Computed values

* BeLiGe (F-43m, #216): DFT-PBEsol computed band gap 0.00 eV
* AuKSe (Cmcm, #63): r2SCAN+rVV10 computed band gap 2.19 eV
* AuCs$_{3}$CN$_{2}$ (Pmmm, #47): r2SCAN+rVV10 computed band gap 1.81 eV
* Na$_{3}$Sb$_{2}$Br$_{9}$ (C2, #5): DD-r2SCANH with spin-orbit coupling computed band gap 2.31 eV
* HgHfO3 (R-3c): DFT-HSE06 computed band gap 2.81 eV
* AcBN$_{2}$ (Cmc2$_{1}$, #36): DFT-r2SCAN computed band gap 2.34 eV
* GaMg$_{2}$CaN$_{3}$ (P6$_{3}$/mmc, #194): DFT-HSE06 computed band gap 1.14 eV
* Li2CoF4 (I4/mmm): r2SCAN+U computed band gap 3.85 eV
* Pb$_{2}$CsClF$_{4}$ (R-3m, #166): DFT-HSE06 computed band gap 4.59 eV
* NbBaO$_{3}$F (Cmc2$_{1}$, #36): DFT-HSE06 computed band gap 4.80 eV
* ZrLuF$_{7}$ (P2$_{1}$, #4): DFT-HSE06 computed band gap 8.38 eV
* YO$_{4}$I (Pca2$_{1}$, #29): DFT-HSE06 computed band gap 4.03 eV